[HSE] Pt5Zn3 [Cmmm] (remark: doubtful: it includes the strain energy of another functional's geometry): formation energy = -0.58 eV atom⁻¹
[r²SCAN] barium strontium magnesium telluride BaSr2MgTe4 [Imma]: CBM effective mass = 0.26 m_0
[GGA-PBEsol] intermetallic AgCu2In5 [Cm], -2.4% (001) biaxial strain (remark: doubtful): E_strain = 6.161 meV atom⁻¹
[SevenNet-0 (machine-learned potential)] intermetallic Sc4Ag2CuAl [R-3m]: lowest zone-centre optic mode frequency (negative when imaginary) = 54.83 cm-1
[PBE0-1/3] lanthanum silver telluride LaAg5Te4 [C2/m]: calculated Eg^dir = 1.909 eV
[r2SCAN+rVV10] C10H18Br2N4S2Sn [P-1], uniaxially strained by +2.4% along [010], zero transverse strain (remark: doubtful: the cells may differ in a second way, such as a distortion that only some of them made, so their differences needn't come from the stated change): calculated Eg^dir = 3.834 eV
[WC] CdSnSTe [P21/m]: cell volume per atom = 25.4 Å³/atom
[LDA] ZrSiTe (zirconium silicon telluride), free-standing 2D crystal, uniaxial Δa/a0 = +3%, with a the shortest lattice vector (remark: doubtful): E_strain = 10.40 meV atom⁻¹